First-principles data

Formula; Space group; Theory; Result
orthorhombic intermetallic Sc2RuIrGa4; Amm2, No. 38; r²SCAN; "unscreened Drude plasma energy 4.36 eV; minimum unscreened ħω_p over polarizations 3.81 eV; ħω of the lowest plasmon 16.43 eV; Q_LSP (−ε′/ε″) at 633 nm 0.14; opaque-surface solar absorptance α_sol 40 %; visible transmittance T_vis at a film thickness of 10 nm 30 %"
PdPt2Au8; C2/m; r²SCAN; "imaginary part of the interband dielectric function at 3 eV 10; imaginary part of the interband dielectric function at 5 eV 5.1"
orthorhombic intermetallic Y2IrPdAl4; Amm2, No. 38; r²SCAN; "real permittivity ε′ at 633 nm -3.2; Im(ε) at 633 nm 19"
orthorhombic CGeNb3; Cmcm, No. 63; r²SCAN; "imaginary part of the interband dielectric function at 0.5 eV 50; imaginary part of the interband dielectric function at 0.75 eV 42; imaginary part of the interband dielectric function at 1 eV 45; imaginary part of the interband dielectric function at 1.25 eV 38; imaginary part of the interband dielectric function at 1.5 eV 32; imaginary part of the interband dielectric function at 2 eV 23"